Computed values

* tetragonal Ta$_2$TcO$_7$ (space group No. 119): DFT (r2SCAN) V/N 13.4 A^3/atom